HSE06 hybrid DFT run on C-type Y2O3, yttrium vacancy (VY), charge +2, spin 3/2, on the Y site with 6 O at a mean 2.28 Å, about C2 symmetry, nucleus: O with 3 Y at 2.28 to 2.40 Å, with the most spin, mean of 2 alike (remark: the state is in doubt; the ground state is unsure) finished: oxygen-17 hyperfine interaction tensor eigenvalue closest to zero = 28.6 MHz, intermediate-magnitude principal value of the ¹⁷O hyperfine tensor = 29.1 MHz, principal component of A(¹⁷O) with the largest absolute value = -99.2 MHz, A_iso^core(¹⁷O) = 35.9 MHz
HSE06 hybrid DFT run on theta-Al2O3, Na_i diffusion, path: the lowest for long-range travel along one line, charge +1 (remark: a rival form or path lies close; not checked against measurements) finished: pressure derivative of the migration barrier, dE_m/dP = 1.0 Å^3, strain derivative of the migration barrier for biaxial strain in the (001) plane (tensile positive) = 2 meV/%, strain derivative of the migration barrier for uniaxial stress along [100] (tensile strain positive) = 29 meV/%
r2SCAN+rVV10 run on m-HfO2 (-101) slab in vacuum (P21/c, 8 cation layers), surface excess of 1 O per 35 Å² on each side, as peroxo species (remark: not checked against measurements; the k-mesh can miss a band edge) finished: ionization energy averaged over both surfaces = 7.33 eV, mean of the top- and bottom-surface EAs = 3.68 eV, computed Eg (counting any surface states) = 3.65 eV
harmonic transition-state theory on optB88-vdW//rev-vdW-DF2 run on the reaction PH* → H* + P* on Si-terminated hexagonal MoSi2(10-11) (remark: the same calculation in rev-vdW-DF2 missed its lab check on barriers) finished: log10 of the reverse rate constant in s⁻¹ at 300 °C, per site at unit coverages = 6.7
scalar-relativistic Hartree-Fock run on He + Cu system (two neutral atoms in free space), lowest electronic state found, relative to the separated-atom limit (remark: not checked against measurements) finished: pair potential V(r) at r = 0.25 Å = 772.4 eV, pair potential V(r) at r = 0.3 Å = 496.0 eV, pair potential V(r) at r = 0.35 Å = 331.6 eV, pair potential V(r) at r = 0.4 Å = 230.1 eV, pair potential V(r) at r = 0.45 Å = 165.2 eV, pair potential V(r) at r = 0.5 Å = 122.0 eV
r2SCAN on HSE06 geometries run on monoclinic ZrO2 (P21/c), native zirconium interstitial (Zr_i), charge +1, spin 1/2, about C1 symmetry, nucleus: Zr with 7 O at 2.05 to 2.28 Å, 5.32 Å from the atom with the most spin (remark: not checked against measurements) finished: CQ(⁹¹Zr) = -27.0 MHz
HSE06 hybrid DFT run on Heusler LuPd2In, relaxed using the r2SCAN functional finished: ρλ at constant λ = 10.0 ×10⁻¹⁶ Ω m²
optB88-vdW//r2SCAN+rVV10 run on bare (100) face of TiN, reaction MoO2Br2 → MoO2Br* + Br*, cell footprint 1.16 nm² (remark: not checked against measurements) finished: energy of the adsorbed products relative to the separated reactants = -3.83 eV
r2SCAN+rVV10 run on Ga-doped layered hexagonal Al0.75Sc0.25N (8.33% of cation sites, layers held flat), no applied stress, one SQS realization with cell contents Al32Sc12Ga4N48 (remark: not checked against measurements) finished: ΔE relative to wurtzite = 137.4 meV per formula unit
r2SCAN meta-GGA run on TiSi2 (Fddd), silver interstitial defect (Ag_i) finished: q_Bader(Ag) = -1.39 e, local magnetic moment on Ag = 0.0 Bohr magnetons, defect relaxation volume = 28.2 Å^3, minimum Ag-Si distance = 2.28 angstrom, minimum Ag-Ti distance = 2.65 angstrom
HSE06 (partly with r2SCAN force constants) + T-matrix and Boltzmann transport run on β-Si3N4 (P63/m), antimony replacing silicon (SbSi), charge state -1, off-site Sb (interstitial–vacancy-like), free-carrier scattering neglected, defect concentration 1×10²⁰ cm⁻³ (remark: the same calculation in r2SCAN missed its lab check on dopants that give free carriers; the defect's scattering is probably a little low; this method makes the pure crystal's conductivity far too high) finished: mean phonon-defect scattering rate τ⁻¹ at 2 THz from the force-constant perturbation VK alone = 1.1 ns⁻¹, mean phonon-defect scattering rate τ⁻¹ at 3 THz from the force-constant perturbation VK alone = 15 ns⁻¹, mean phonon-defect scattering rate τ⁻¹ at 4 THz from the force-constant perturbation VK alone = 18 ns⁻¹, mean phonon-defect scattering rate τ⁻¹ at 6 THz from the force-constant perturbation VK alone = 190 ns⁻¹, mean phonon-defect scattering rate τ⁻¹ at 8 THz from the force-constant perturbation VK alone = 170 ns⁻¹, mean phonon-defect scattering rate τ⁻¹ at 12 THz from the force-constant perturbation VK alone = 150 ns⁻¹
HSE06 (relaxed in HSE06) run on O interstitial in amorphous Ga2O3, site relaxing to a peroxide at q = 0, d(O–Ga) = 1.88, 2.15 Å on the first O and 1.98, 2.08 Å on the second, EF = E_CBM, μ_O = ½E(O2) (remark: a learned potential made the glass; not checked against measurements, and a related check on crystals missed; one site in one model) finished: defect formation energy E^f[X^q] for q = 0 = 0.99 eV, defect formation energy E^f[X^q] for q = -1 = -0.55 eV, defect formation energy E^f[X^q] for q = -2 = -2.57 eV
HSE06-D3(BJ)//r2SCAN+rVV10 run on mono-F-terminated Si(100)-(2×1) (one F bonded to each dimer atom), etch step (*Si)2(*SiF)Si• + CCl4(g) → (*Si)2(*SiF)SiCl + CCl3(g) (the dangling bond taking Cl from CCl4), simulation cell with a 1.18 nm² cross-section parallel to the surface (remark: not checked against measurements) finished: reactant adsorption energy before reaction (negative means binding) = -0.48 eV, reaction energy at infinite separation of both reactants and products = -1.31 eV, reaction energy to the adsorbed products, referenced to the separated reactants, excluding desorption = -1.56 eV, E_des of the gaseous product = 0.24 eV
HSE06 hybrid DFT run on hexagonal La2O3, rhodium replacing lanthanum (RhLa) finished: zero-phonon line energy E_ZPL for capture of a hole by the defect with charge -2 = 2.96 eV, lattice relaxation energy for hole capture by the -2 charge state = 1.00 eV, average phonon energy ⟨ħω⟩ for hole trapping at a defect of charge -2 = 56 meV, lower bound on the electron–phonon coupling strength (Huang–Rhys S) for hole capture at defect charge -2 = 17.8, classical barrier for nonradiative hole capture in charge state -2 = 0.96 eV, photoluminescence peak energy for radiative recombination of a valence-band hole with the defect in charge state -2 = 1.96 eV
binary-encounter-Bethe (BEB) theory on Hartree-Fock orbitals with an ωB97M-V threshold run on gaseous ScCl3(OH2), name: aquatrichloroscandium (remark: not checked against measurements; Hartree-Fock's electronic state may differ from DFT's) finished: total ionization cross section at an incident electron energy of 100 eV = 14.1 Å², total ionization cross section at an incident electron energy of 200 eV = 11.1 Å², total ionization cross section at an incident electron energy of 500 eV = 6.51 Å², total ionization cross section at an incident electron energy of 1000 eV = 3.94 Å²
r2SCAN+rVV10 run on Rh(111) with 4.0 F per nm² on its terrace, etch step *RhF3 + *F → RhF4(g) (the Rh is an adatom, and takes F from the terrace), 0.99 nm² cell (remark: not checked against measurements; a higher saddle may lie on the way; r2SCAN+rVV10's magnetism here may be an artefact; the open-shell product is less sure) finished: effective activation energy Ea,eff (largest uphill climb from any state to a later one, desorption included) = 4.20 eV
TASK on r2SCAN geometries run on InP (F-43m) with Te on 3.12% of the P sites (6.1×10²⁰ cm⁻³), periodic array of neutral dopants, at the undoped r2SCAN+rVV10 lattice, no spin-orbit coupling (remark: the same calculation in HSE06 missed its lab check; the sampled k-points may miss some valleys) finished: Fermi level relative to the valence band maximum = 2.543 eV, optical band gap widening = 0.805 eV, optical m* for n-type carriers = 0.283 m0, bare plasma frequency ωp = 1.73 eV
TASK on r2SCAN geometries run on heavily doped InGaZnO4 (R3m) in which 3.1×10²¹ scandium atoms per cm³ replace 25% of the indium atoms, crystalline, separate Ga and Zn layers, periodic dopants (q = 0), undoped r2SCAN cell, w/o SOC (remark: not checked against measurements) finished: VBM energy of the doped crystal relative to the pristine VBM, after alignment at the host cores = 0.000 eV, unfolded spectral weight of the valence band maximum = 99 %, scandium character of the valence band edge = 0.1 %, energy shift of the bottom of the conduction band on doping, with the cores of the host atoms lined up = 0.293 eV, spectral weight PKm(k) of the conduction band edge state = 95 %, proportion of the CBM wavefunction residing on Sc = 1.3 %
HSE06 on r2SCAN+rVV10 geometries run on rutile TiO2 with 2 Al for Ti and 1 O vacancy in 8 formula units, lowest arrangement found, (101) film clamped to the lattice of SnO2, space group P1 (remark: not checked against measurements) finished: computed Eg = 3.83 eV
r2SCAN+rVV10 run on borosilicate glass (BSG) with 4 B atoms per 15 Si atoms (Si30B8O72 cell), reaction B-O + H2O → B-OH + H-O of one molecule with one B-O bond, transition state of attack on B bonded to 3 O at one representative 1.37 Å bond, leaving O bonded to 1 B and 1 Si, 130° bond angle at that O (remark: the glass is a bond-switching model) finished: Bader atomic charge Q of the attacked boron centre = 2.44 e, net atomic charge of the leaving O from Bader analysis = -1.53 e, AIM charge on the oxygen atom from the reactant molecule = -1.37 e, q_Bader(transferred H) = 0.64 e
transition-state theory on HSE06-D3(BJ)//r2SCAN+rVV10 run on amorphous Ta2O5 with 4.7 OH per nm², HfCl4 adsorbed on a full inhibitor layer of ethanol (bound by EtOH + OH* → C2H5O* + H2O; 4.7 per nm²), 1.27 nm² cell, gas at 10 Pa (remark: not checked against measurements; one patch of a glass that a learned potential made; the slab has a lower form; with estimated vibrations) finished: common logarithm of the fraction of sites occupied by the intact molecule at equilibrium at 250 °C, disregarding reactions = -8.0
LAK run on SrCd2Ge2 (I4/mmm), relaxed using the r2SCAN functional finished: G/A (ballistic) across (001) = 0.399 ×10¹⁵ S/m², G/A (ballistic) across (100) = 0.286 ×10¹⁵ S/m², G/A (ballistic) across (110) = 0.299 ×10¹⁵ S/m², G/A (ballistic) across (101) = 0.309 ×10¹⁵ S/m², G/A (ballistic) across (111) = 0.309 ×10¹⁵ S/m²
r2SCAN-D4//ωB97X-D3(BJ) run on gas-phase dissociative electron attachment e⁻ + Ta(NtBu)(NEt2)2 → Ta(NEt2)2 + NtBu⁻ (remark: not checked against measurements) finished: minimum energy thermochemically required for the reaction at 0 K = 5.59 eV
r2SCAN+rVV10 run on B3-type Al0.75Sc0.25N:Si with cation-site occupancies of 18.8% Si and 6.25% compensating vacancies, no applied stress, one SQS realization with cell contents Al24Sc12Si9N48 (remark: not checked against measurements) finished: unit-cell edge length a = 4.432 angstrom